Relaxed structures from a DFT study of SiH3CH3 adsorbed on Si-terminated NiSi2(111) precovered with 1.7 PF3 per nm²

They can include metastable forms and reference structures, such as a clean host or a free molecule. Learned potentials proposed many of the starting structures, and made any amorphous part.

A slab (CF6H6Ni36P2Si73), relaxed in rev-vdW-DF2 with the first 54 atoms held:
124
Lattice="11.5344 0 0 -5.7672 9.9891 0 0 0 30" pbc="T T F"
Si 0 2.22 6
Si 3.845 2.22 6
Si 7.69 2.22 6
Si -1.922 5.55 6
Si 1.922 5.55 6
Si 5.767 5.55 6
Si -3.845 8.879 6
Si 0 8.879 6
Si 3.845 8.879 6
Ni 1.922 1.11 6.785
Ni 5.767 1.11 6.785
Ni 9.612 1.11 6.785
Ni 0 4.44 6.785
Ni 3.845 4.44 6.785
Ni 7.69 4.44 6.785
Ni -1.922 7.769 6.785
Ni 1.922 7.769 6.785
Ni 5.767 7.769 6.785
Si 0 0 7.57
Si 3.845 0 7.57
Si 7.69 0 7.57
Si -1.922 3.33 7.57
Si 1.922 3.33 7.57
Si 5.767 3.33 7.57
Si -3.845 6.659 7.57
Si 0 6.659 7.57
Si 3.845 6.659 7.57
Si 1.922 1.11 9.139
Si 5.767 1.11 9.139
Si 9.612 1.11 9.139
Si 0 4.44 9.139
Si 3.845 4.44 9.139
Si 7.69 4.44 9.139
Si -1.922 7.769 9.139
Si 1.922 7.769 9.139
Si 5.767 7.769 9.139
Ni 0 0 9.924
Ni 3.845 0 9.924
Ni 7.69 0 9.924
Ni -1.922 3.33 9.924
Ni 1.922 3.33 9.924
Ni 5.767 3.33 9.924
Ni -3.845 6.659 9.924
Ni 0 6.659 9.924
Ni 3.845 6.659 9.924
Si 0 2.22 10.709
Si 3.845 2.22 10.709
Si 7.69 2.22 10.709
Si -1.922 5.55 10.709
Si 1.922 5.55 10.709
Si 5.767 5.55 10.709
Si -3.845 8.879 10.709
Si 0 8.879 10.709
Si 3.845 8.879 10.709
Si -1.89 3.309 12.273
Si 1.955 3.311 12.277
Si 5.801 3.309 12.273
Si -3.813 6.641 12.278
Si 0.034 6.641 12.273
Si 3.878 6.641 12.273
Si -5.735 9.97 12.273
Si -1.888 9.97 12.273
Si 1.955 9.97 12.275
Ni 0.031 2.196 13.056
Ni 3.885 2.197 13.058
Ni 7.724 2.201 13.066
Ni -1.885 5.527 13.063
Ni 1.959 5.535 13.057
Ni 5.799 5.527 13.063
Ni -3.809 8.863 13.063
Ni 0.033 8.858 13.066
Ni 3.882 8.858 13.064
Si 1.961 1.096 13.848
Si 0.045 4.414 13.845
Si 3.877 4.414 13.848
Si 5.809 1.085 13.855
Si 9.645 1.086 13.854
Si 7.727 4.418 13.853
Si -1.885 7.747 13.854
Si 5.805 7.747 13.853
Si 1.96 7.753 13.855
Si 0.02 2.168 15.436
Si 3.937 2.168 15.439
Si 7.744 2.202 15.45
Si -1.829 5.496 15.442
Si 5.781 5.495 15.443
Si 1.979 5.559 15.438
Si 0.043 8.841 15.449
Si -3.79 8.895 15.443
Si 3.911 8.841 15.451
Ni 1.979 1.101 16.158
Ni 5.833 1.072 16.169
Ni 9.658 1.073 16.166
Ni 0.074 4.399 16.153
Ni 3.882 4.396 16.159
Ni 7.744 4.417 16.158
Ni -1.875 7.733 16.16
Ni 1.977 7.747 16.167
Ni 5.831 7.734 16.158
Si 1.977 3.298 16.809
Si -3.791 6.628 16.799
Si -1.864 3.308 16.924
Si 5.821 3.306 16.933
Si 0.05 6.623 16.93
Si 3.905 6.623 16.934
Si -5.705 9.957 16.931
Si -1.875 9.956 16.932
Si 1.975 9.956 16.863
P -3.786 6.624 19.142
P 1.94 3.333 19.158
H 3.784 8.725 19.286
H 9.23 1.805 19.577
F 3.106 2.619 19.928
F 0.705 2.689 19.883
F 1.968 4.733 19.867
F -2.628 5.852 19.869
F 6.509 6.01 19.884
F -3.689 8.007 19.877
H 7.844 1.031 20.379
C 8.929 1.203 20.447
Si 4.097 9.565 20.485
H 5.574 9.802 20.511
H 9.128 1.788 21.357
H 3.732 8.778 21.703

A slab (CF6H6Ni36P2Si73), relaxed in rev-vdW-DF2 with the first 54 atoms held:
124
Lattice="11.5344 0 0 -5.7672 9.9891 0 0 0 30" pbc="T T F"
Si 0 2.22 6
Si 3.845 2.22 6
Si 7.69 2.22 6
Si -1.922 5.55 6
Si 1.922 5.55 6
Si 5.767 5.55 6
Si -3.845 8.879 6
Si 0 8.879 6
Si 3.845 8.879 6
Ni 1.922 1.11 6.785
Ni 5.767 1.11 6.785
Ni 9.612 1.11 6.785
Ni 0 4.44 6.785
Ni 3.845 4.44 6.785
Ni 7.69 4.44 6.785
Ni -1.922 7.769 6.785
Ni 1.922 7.769 6.785
Ni 5.767 7.769 6.785
Si 0 0 7.57
Si 3.845 0 7.57
Si 7.69 0 7.57
Si -1.922 3.33 7.57
Si 1.922 3.33 7.57
Si 5.767 3.33 7.57
Si -3.845 6.659 7.57
Si 0 6.659 7.57
Si 3.845 6.659 7.57
Si 1.922 1.11 9.139
Si 5.767 1.11 9.139
Si 9.612 1.11 9.139
Si 0 4.44 9.139
Si 3.845 4.44 9.139
Si 7.69 4.44 9.139
Si -1.922 7.769 9.139
Si 1.922 7.769 9.139
Si 5.767 7.769 9.139
Ni 0 0 9.924
Ni 3.845 0 9.924
Ni 7.69 0 9.924
Ni -1.922 3.33 9.924
Ni 1.922 3.33 9.924
Ni 5.767 3.33 9.924
Ni -3.845 6.659 9.924
Ni 0 6.659 9.924
Ni 3.845 6.659 9.924
Si 0 2.22 10.709
Si 3.845 2.22 10.709
Si 7.69 2.22 10.709
Si -1.922 5.55 10.709
Si 1.922 5.55 10.709
Si 5.767 5.55 10.709
Si -3.845 8.879 10.709
Si 0 8.879 10.709
Si 3.845 8.879 10.709
Si -1.89 3.309 12.273
Si 1.955 3.311 12.277
Si 5.801 3.309 12.273
Si -3.813 6.641 12.278
Si 0.033 6.641 12.273
Si 3.878 6.641 12.273
Si -5.735 9.969 12.273
Si -1.888 9.97 12.273
Si 1.954 9.97 12.275
Ni 0.03 2.196 13.056
Ni 3.885 2.197 13.058
Ni 7.724 2.201 13.066
Ni -1.885 5.527 13.062
Ni 1.959 5.535 13.057
Ni 5.799 5.526 13.063
Ni -3.809 8.863 13.063
Ni 0.032 8.858 13.066
Ni 3.881 8.858 13.064
Si 1.96 1.096 13.848
Si 0.045 4.414 13.845
Si 3.876 4.413 13.849
Si 5.809 1.085 13.855
Si 9.645 1.086 13.854
Si 7.727 4.418 13.853
Si -1.885 7.747 13.854
Si 5.805 7.747 13.853
Si 1.959 7.752 13.854
Si 0.019 2.167 15.437
Si 3.936 2.167 15.439
Si 7.744 2.202 15.45
Si -1.829 5.496 15.441
Si 5.78 5.495 15.443
Si 1.978 5.558 15.438
Si 0.042 8.84 15.449
Si -3.791 8.895 15.443
Si 3.91 8.84 15.451
Ni 1.978 1.1 16.158
Ni 5.832 1.072 16.168
Ni 9.657 1.072 16.166
Ni 0.073 4.399 16.153
Ni 3.881 4.396 16.159
Ni 7.744 4.417 16.159
Ni -1.876 7.732 16.16
Ni 1.976 7.747 16.166
Ni 5.83 7.733 16.157
Si 1.976 3.298 16.809
Si -3.792 6.628 16.799
Si -1.865 3.307 16.924
Si 5.821 3.306 16.933
Si 0.049 6.622 16.93
Si 3.904 6.623 16.934
Si -5.706 9.957 16.931
Si -1.876 9.955 16.932
Si 1.974 9.956 16.862
P -3.8 6.627 19.142
P 1.93 3.33 19.158
H 3.781 8.716 19.281
H 9.171 1.792 19.573
F 3.092 2.612 19.933
F 0.691 2.687 19.877
F 1.957 4.729 19.87
F -2.644 5.861 19.878
F 6.493 6.008 19.877
F -3.714 8.011 19.875
H 7.793 0.991 20.364
C 8.874 1.182 20.44
Si 4.072 9.561 20.482
H 5.544 9.824 20.518
H 9.056 1.768 21.353
H 3.714 8.766 21.697

A slab (CF6H6Ni36P2Si73), relaxed in rev-vdW-DF2 with the first 54 atoms held:
124
Lattice="11.5344 0 0 -5.7672 9.9891 0 0 0 30" pbc="T T F"
Si 0 2.22 6
Si 3.845 2.22 6
Si 7.69 2.22 6
Si -1.922 5.55 6
Si 1.922 5.55 6
Si 5.767 5.55 6
Si -3.845 8.879 6
Si 0 8.879 6
Si 3.845 8.879 6
Ni 1.922 1.11 6.785
Ni 5.767 1.11 6.785
Ni 9.612 1.11 6.785
Ni 0 4.44 6.785
Ni 3.845 4.44 6.785
Ni 7.69 4.44 6.785
Ni -1.922 7.769 6.785
Ni 1.922 7.769 6.785
Ni 5.767 7.769 6.785
Si 0 0 7.57
Si 3.845 0 7.57
Si 7.69 0 7.57
Si -1.922 3.33 7.57
Si 1.922 3.33 7.57
Si 5.767 3.33 7.57
Si -3.845 6.659 7.57
Si 0 6.659 7.57
Si 3.845 6.659 7.57
Si 1.922 1.11 9.139
Si 5.767 1.11 9.139
Si 9.612 1.11 9.139
Si 0 4.44 9.139
Si 3.845 4.44 9.139
Si 7.69 4.44 9.139
Si -1.922 7.769 9.139
Si 1.922 7.769 9.139
Si 5.767 7.769 9.139
Ni 0 0 9.924
Ni 3.845 0 9.924
Ni 7.69 0 9.924
Ni -1.922 3.33 9.924
Ni 1.922 3.33 9.924
Ni 5.767 3.33 9.924
Ni -3.845 6.659 9.924
Ni 0 6.659 9.924
Ni 3.845 6.659 9.924
Si 0 2.22 10.709
Si 3.845 2.22 10.709
Si 7.69 2.22 10.709
Si -1.922 5.55 10.709
Si 1.922 5.55 10.709
Si 5.767 5.55 10.709
Si -3.845 8.879 10.709
Si 0 8.879 10.709
Si 3.845 8.879 10.709
Si -1.889 3.311 12.273
Si 1.954 3.312 12.275
Si 5.799 3.31 12.273
Si -3.813 6.64 12.277
Si 0.033 6.64 12.273
Si 3.877 6.639 12.273
Si -5.733 9.971 12.273
Si -1.889 9.971 12.273
Si 1.955 9.971 12.278
Ni 0.032 2.199 13.065
Ni 3.881 2.199 13.064
Ni 7.725 2.204 13.063
Ni -1.883 5.527 13.057
Ni 1.957 5.532 13.066
Ni 5.797 5.525 13.058
Ni -3.809 8.865 13.056
Ni 0.033 8.857 13.064
Ni 3.884 8.857 13.062
Si 7.727 4.425 13.849
Si -1.891 7.743 13.846
Si 5.812 7.743 13.847
Si 1.959 1.094 13.854
Si 5.805 1.089 13.853
Si 9.649 1.087 13.854
Si 0.041 4.416 13.852
Si 3.877 4.416 13.857
Si 1.961 7.748 13.854
Si 0.041 2.182 15.45
Si 7.743 2.235 15.443
Si -1.834 5.498 15.438
Si 1.976 5.533 15.449
Si 5.784 5.496 15.439
Si 0.015 8.826 15.444
Si 3.939 8.824 15.441
Si -3.789 8.889 15.436
Si 3.91 2.183 15.45
Ni 1.975 1.089 16.165
Ni 5.83 1.075 16.158
Ni 9.659 1.072 16.158
Ni 0.063 4.403 16.163
Ni 3.889 4.403 16.171
Ni 7.743 4.43 16.159
Ni -1.885 7.726 16.154
Ni 1.978 7.747 16.16
Ni 5.841 7.726 16.157
Si -3.79 6.629 16.809
Si 1.978 9.958 16.8
Si -1.876 3.295 16.932
Si 1.974 3.301 16.862
Si 5.827 3.297 16.936
Si 0.053 6.635 16.931
Si 3.902 6.636 16.931
Si -5.719 9.951 16.927
Si -1.864 9.951 16.927
P 1.942 9.966 19.142
P -3.746 6.642 19.158
H 0 2.359 19.276
H 2.817 1.099 19.567
F 7.789 1.362 19.876
F -2.548 5.919 19.868
F 6.586 5.987 19.927
F -3.688 8.033 19.884
F 3.087 9.199 19.891
F 0.691 9.351 19.864
C 2.443 1.654 20.441
H 2.837 2.68 20.382
H 0.032 0.261 20.485
Si 0.566 1.658 20.471
H 2.847 1.182 21.349
H 0.062 2.359 21.692

A slab (CF6H6Ni36P2Si73), relaxed in rev-vdW-DF2 with the first 54 atoms held:
124
Lattice="11.5344 0 0 -5.7672 9.9891 0 0 0 30" pbc="T T F"
Si 0 2.22 6
Si 3.845 2.22 6
Si 7.69 2.22 6
Si -1.922 5.55 6
Si 1.922 5.55 6
Si 5.767 5.55 6
Si -3.845 8.879 6
Si 0 8.879 6
Si 3.845 8.879 6
Ni 1.922 1.11 6.785
Ni 5.767 1.11 6.785
Ni 9.612 1.11 6.785
Ni 0 4.44 6.785
Ni 3.845 4.44 6.785
Ni 7.69 4.44 6.785
Ni -1.922 7.769 6.785
Ni 1.922 7.769 6.785
Ni 5.767 7.769 6.785
Si 0 0 7.57
Si 3.845 0 7.57
Si 7.69 0 7.57
Si -1.922 3.33 7.57
Si 1.922 3.33 7.57
Si 5.767 3.33 7.57
Si -3.845 6.659 7.57
Si 0 6.659 7.57
Si 3.845 6.659 7.57
Si 1.922 1.11 9.139
Si 5.767 1.11 9.139
Si 9.612 1.11 9.139
Si 0 4.44 9.139
Si 3.845 4.44 9.139
Si 7.69 4.44 9.139
Si -1.922 7.769 9.139
Si 1.922 7.769 9.139
Si 5.767 7.769 9.139
Ni 0 0 9.924
Ni 3.845 0 9.924
Ni 7.69 0 9.924
Ni -1.922 3.33 9.924
Ni 1.922 3.33 9.924
Ni 5.767 3.33 9.924
Ni -3.845 6.659 9.924
Ni 0 6.659 9.924
Ni 3.845 6.659 9.924
Si 0 2.22 10.709
Si 3.845 2.22 10.709
Si 7.69 2.22 10.709
Si -1.922 5.55 10.709
Si 1.922 5.55 10.709
Si 5.767 5.55 10.709
Si -3.845 8.879 10.709
Si 0 8.879 10.709
Si 3.845 8.879 10.709
Si -1.891 3.311 12.277
Si 1.956 3.31 12.273
Si 5.8 3.31 12.272
Si -3.811 6.642 12.274
Si 0.033 6.641 12.273
Si 3.876 6.641 12.278
Si -5.733 9.97 12.274
Si -1.889 9.971 12.275
Si 1.955 9.97 12.272
Ni 0.039 2.197 13.056
Ni 3.88 2.203 13.066
Ni 7.719 2.196 13.057
Ni -1.887 5.535 13.057
Ni 1.954 5.527 13.064
Ni 5.804 5.528 13.061
Ni -3.81 8.859 13.064
Ni 0.038 8.858 13.065
Ni 3.88 8.863 13.063
Si 9.649 1.096 13.848
Si 0.031 4.414 13.849
Si 7.733 4.414 13.846
Si 5.805 7.748 13.849
Si 1.964 1.087 13.851
Si 5.8 1.086 13.856
Si 3.883 4.419 13.856
Si 1.961 7.747 13.857
Si -1.885 7.753 13.854
Si 0.09 2.167 15.436
Si 3.9 2.204 15.45
Si 7.707 2.168 15.439
Si 1.934 5.495 15.445
Si 5.859 5.497 15.441
Si -1.868 5.558 15.438
Si -3.801 8.841 15.449
Si 3.898 8.894 15.444
Si 0.067 8.841 15.451
Ni 1.988 1.073 16.16
Ni 5.813 1.074 16.17
Ni 9.665 1.101 16.158
Ni 0.034 4.396 16.159
Ni 3.899 4.419 16.163
Ni 7.76 4.398 16.155
Ni -1.867 7.747 16.166
Ni 1.986 7.732 16.164
Ni 5.815 7.735 16.151
Si -1.87 3.298 16.808
Si 3.902 6.63 16.803
Si 1.974 3.306 16.93
Si 5.822 3.307 16.932
Si -3.798 6.623 16.929
Si 0.058 6.622 16.936
Si -5.72 9.957 16.93
Si -1.868 9.956 16.858
Si 1.983 9.957 16.935
P 3.986 6.679 19.146
H -3.959 8.784 19.149
P -1.913 3.336 19.156
H 3.584 1.29 19.733
F 5.224 6.011 19.841
F 4.006 8.082 19.848
F -0.728 2.65 19.929
F 8.406 2.656 19.881
F -1.921 4.734 19.868
F 2.825 5.992 19.952
H 1.887 1.701 20.062
C 2.741 1.106 20.417
Si -3.464 9.27 20.476
H -2.277 8.446 20.858
H 3.026 1.47 21.415
H -4.549 9.027 21.478

A slab (CF6H6Ni36P2Si73), relaxed in rev-vdW-DF2 with the first 54 atoms held:
124
Lattice="11.5344 0 0 -5.7672 9.9891 0 0 0 30" pbc="T T F"
Si 0 2.22 6
Si 3.845 2.22 6
Si 7.69 2.22 6
Si -1.922 5.55 6
Si 1.922 5.55 6
Si 5.767 5.55 6
Si -3.845 8.879 6
Si 0 8.879 6
Si 3.845 8.879 6
Ni 1.922 1.11 6.785
Ni 5.767 1.11 6.785
Ni 9.612 1.11 6.785
Ni 0 4.44 6.785
Ni 3.845 4.44 6.785
Ni 7.69 4.44 6.785
Ni -1.922 7.769 6.785
Ni 1.922 7.769 6.785
Ni 5.767 7.769 6.785
Si 0 0 7.57
Si 3.845 0 7.57
Si 7.69 0 7.57
Si -1.922 3.33 7.57
Si 1.922 3.33 7.57
Si 5.767 3.33 7.57
Si -3.845 6.659 7.57
Si 0 6.659 7.57
Si 3.845 6.659 7.57
Si 1.922 1.11 9.139
Si 5.767 1.11 9.139
Si 9.612 1.11 9.139
Si 0 4.44 9.139
Si 3.845 4.44 9.139
Si 7.69 4.44 9.139
Si -1.922 7.769 9.139
Si 1.922 7.769 9.139
Si 5.767 7.769 9.139
Ni 0 0 9.924
Ni 3.845 0 9.924
Ni 7.69 0 9.924
Ni -1.922 3.33 9.924
Ni 1.922 3.33 9.924
Ni 5.767 3.33 9.924
Ni -3.845 6.659 9.924
Ni 0 6.659 9.924
Ni 3.845 6.659 9.924
Si 0 2.22 10.709
Si 3.845 2.22 10.709
Si 7.69 2.22 10.709
Si -1.922 5.55 10.709
Si 1.922 5.55 10.709
Si 5.767 5.55 10.709
Si -3.845 8.879 10.709
Si 0 8.879 10.709
Si 3.845 8.879 10.709
Si -1.89 3.311 12.273
Si 1.956 3.31 12.273
Si 5.8 3.312 12.275
Si -3.812 6.64 12.273
Si 0.033 6.641 12.277
Si 3.877 6.639 12.272
Si -5.739 9.97 12.278
Si -1.889 9.972 12.273
Si 1.954 9.972 12.272
Ni 0.035 2.202 13.064
Ni 3.879 2.2 13.067
Ni 7.727 2.2 13.066
Ni -1.891 5.527 13.059
Ni 1.962 5.525 13.056
Ni 5.802 5.532 13.063
Ni -3.809 8.859 13.06
Ni 0.035 8.867 13.057
Ni 3.872 8.856 13.066
Si 0.038 4.424 13.847
Si -1.879 7.746 13.843
Si 1.96 1.089 13.852
Si 5.805 1.094 13.857
Si 9.649 1.088 13.855
Si 3.887 4.417 13.853
Si 7.723 4.417 13.855
Si 1.949 7.741 13.854
Si 5.803 7.749 13.852
Si 0.052 2.235 15.445
Si -1.897 5.501 15.441
Si 2.01 5.494 15.436
Si 5.824 5.531 15.444
Si -3.753 8.83 15.437
Si 3.85 8.826 15.444
Si 0.054 8.891 15.437
Si 3.888 2.184 15.452
Si 7.755 2.184 15.452
Ni 1.969 1.076 16.158
Ni 5.823 1.09 16.171
Ni 9.672 1.072 16.162
Ni 0.055 4.428 16.158
Ni 3.913 4.405 16.166
Ni 7.737 4.407 16.168
Ni -1.851 7.733 16.151
Ni 1.951 7.722 16.169
Ni 5.817 7.749 16.158
Si 0.051 6.627 16.822
Si -5.714 9.958 16.798
Si -1.863 3.297 16.935
Si 1.972 3.298 16.933
Si 5.823 3.3 16.868
Si -3.789 6.643 16.914
Si 3.895 6.637 16.919
Si -1.875 9.955 16.93
Si 1.978 9.951 16.936
P -5.685 9.972 19.137
P -0.205 6.544 19.177
H 6.316 5.562 19.298
F -1.564 5.979 19.723
F 0.126 1.372 19.867
F -4.485 9.255 19.854
F 4.65 9.306 19.9
F 0.794 5.678 20.025
F -0.131 7.894 19.975
H 3.694 4.16 20.088
H 3.535 6.575 20.056
C 6.094 5.551 20.377
Si 4.247 5.416 20.678
H 6.632 4.699 20.82
H 6.5 6.475 20.815
H 3.949 5.422 22.144
